Calculated properties

According to DFT (PBEsol), orthorhombic hafnium germanate [P2$_{1}$2$_{1}$2, no. 18] has an energy of formation of -2.6 eV per atom.